Simulation summary

DFT-PBEsol run on IPZn2 [P3m1] finished: formation energy per atom = -0.32 eV/atom
WC run on CoFe(11-20) slab [R-3m], 7.5 Å thick film finished: computed band gap = 0.00 eV [experiment: bulk CoFe (phase not stated): band gap 0 eV (metallic, no gap)]
DFT-PBEsol run on Bi2Se3 (dibismuth triselenide) [Pnma], (100)-oriented surface, 11.7 Å thick film finished: computed band gap = 0.94 eV [experiment: bulk Bi2Se3 (tetradymite, R-3m): band gap 0.27 eV (298 K)]
PET-OMat-S (machine-learned potential) run on Al3Co [R-3m] finished: atomic volume = 14.4 Å3/atom
revTPSS run on rutile SnO2 [P42/mnm], (001) surface, 6.4 Å film finished: CBM depth below vacuum = 5.90 eV [experiment: SnO2 (P42/mnm): electron affinity 4.8 eV]
DFT-PBE run on AlGa4Sb5(11-20) slab [R3m], 8.7 Å thick film (remark: doubtful: it includes the strain energy of another functional's geometry) finished: surface energy σ = 0.48 J m-2
DFT (r2SCAN) run on BP (boron monophosphide), P-site O (O_{P}) in a sheet, 1 in every 16 substituted finished: highest spin moment of any atom = 0.080 Bohr magnetons
SevenNet-0 (machine-learned potential) run on CaFCl [P63/mmc], (11-20) surface, 5.9 Å film finished: surface energy σ = 0.57 J m-2
RPBE run on BC8, atomically thin sheet, small pair separation (remark: doubtful) finished: work function φ = 4.95 eV
DFT-PBE run on GeN8Si4Sn [Pm], neutral N vacancy (V_{N}) (site 7 of 8), 28-atom supercell (remark: doubtful: the moment doesn't fit the electron count, so bands are partly filled on this k-mesh) finished: computed largest energy gap near the Fermi level = 1.360 eV, computed E_LUMO − E_HOMO = 0.000 eV
DFT-PBEsol run on MoP2 [Cmc21], (010) surface, 11.1 Å film finished: ⟨dNN⟩ = 2.268 Å, distance between the top and bottom atomic planes of the slab = 10.08 Å, shortest nearest-neighbor distance = 2.154 Å
DFT-PBEsol run on GeSiTi2 [P2/m], neutral Si vacancy (V_{Si}), 24-atom supercell finished: density of states within about 0.4 eV of the Fermi energy = 0.749 states/eV per atom
DFT-PBE run on TaWCO [P3m1], (11-20) surface, 9.1 Å film finished: surface energy σ = 0.80 J m-2
DFT-PBE run on TaTi(010) slab [Cmmm], 9.3 Å thick film finished: density of states within about 0.2 eV of the Fermi energy = 1.905 states/eV per atom
DFT-PBE run on As2Ga3Sb [P3m1], neutral Ga vacancy (V_{Ga}) (site 2 of 6), 36-atom supercell (remark: doubtful: the moment doesn't fit the electron count, so bands are partly filled on this k-mesh) finished: net magnetic moment of the simulation cell (spin only) = 0.778 Bohr magnetons, highest spin moment of any atom = 0.058 Bohr magnetons
DFT-PBE run on ZrO2 (zirconium(IV) oxide) [Pca21], (100)-oriented surface, 5.3 Å thick film finished: CBM depth below vacuum = 3.74 eV [experiment: ZrO2 (phase not stated): electron affinity 2.5 eV]
DFT-PBE run on Si2TaTi [R-3m], neutral Si vacancy (V_{Si}), 28-atom cell, chemical potentials of the pure elements finished: energy of formation = 1.40 eV
DFT-PBE run on Ta2Si (ditantalum silicide) [I4/mcm], Si-site Ge (Ge_{Si}), 1 in every 8 substituted finished: a = 6.200 Å, unit-cell edge length c = 5.104 Å, mean distance between the dopant and its 10 nearest neighbours = 2.656 Å, atomic volume change ΔΩ/Ω0 = 0.588 %
DFT-PBEsol run on Al2N3Sc [P63mc] finished: computed largest energy gap near the Fermi level = 3.182 eV, computed E_LUMO − E_HOMO = 3.182 eV
revPBE run on ScN (scandium(III) nitride), (001)-oriented film, ca. 11 Å thick, outermost scandium exchanged for aluminum finished: valence band maximum below the vacuum level = 5.23 eV
vdW-DF run on SrCaTi2O6 [I-42m] finished: computed largest energy gap near the Fermi level = 2.195 eV, computed E_LUMO − E_HOMO = 2.195 eV
DFT-PBE run on InGaAl2O6 [R3], Mg substituting for Al (site 2 of 2), 1 in 8 finished: a = 5.105 Å, unit-cell edge length c = 13.61 Å, mean distance between the dopant and its 6 nearest neighbours = 2.085 Å, atomic volume change ΔΩ/Ω0 = 1.132 %
DFT-PBEsol run on SrAlSnH [P3m1], (11-20) surface, 4.5 Å film finished: CBM depth below vacuum = 3.53 eV
DFT-PBEsol run on NaBiS2 (sodium bismuth disulfide) [R-3m], (11-20)-oriented surface, 4.0 Å thick film finished: valence band maximum below the vacuum level = 4.87 eV
HSE06@PBE run on corundum-type gallium sesquioxide(10-11) slab, 4.2 Å thick film finished: CBM depth below vacuum = 4.59 eV [experiment: Ga2O3 (β): electron affinity 4 eV (bulk)]
DFT-PBE run on Be4SSe3 [P-43m], neutral Be vacancy (V_{Be}), 64-atom cell, chemical potentials of the pure elements finished: energy of formation = 3.63 eV
WC run on In2NP(110) slab [Pmc21], 13.3 Å thick film finished: valence band maximum below the vacuum level = 5.08 eV
DFT-PBEsol run on diamond cubic elemental silicon(001) slab, H-capped slab of thickness 5.4 Å finished: CBM depth below vacuum = 3.45 eV
DFT (LDA) run on MgSnI5Br, sheet (remark: doubtful: it includes the strain energy of another functional's geometry) finished: mixing enthalpy ΔH_mix with respect to MgSnBr6 and MgSnI6 in the same 2D structure = 1.757 meV/atom
SevenNet-0 (machine-learned potential) run on C5Hf2NbTi2 [Imm2] finished: G_VRH = 146.0 GPa, E_VRH = 369.8 GPa, largest normal-mode wavenumber at the simulation cell's Brillouin-zone center = 663.9 1/cm, Poisson's ratio from the Hill-averaged bulk and shear moduli = 0.267, longitudinal wave speed cL in a polycrystal = 7.221 km s⁻¹, S-wave velocity of the polycrystalline material = 4.075 km s⁻¹
PW91 run on Mg3Sn, (0001)-oriented film, ca. 13 Å thick, outermost magnesium exchanged for cadmium finished: density of states within about 0.2 eV of the Fermi energy = 0.331 states/eV per atom
DFT-PBE run on TiRuSi [Pnma], (001) surface, 14.5 Å film finished: density of states within about 0.2 eV of the Fermi energy = 0.821 states/eV per atom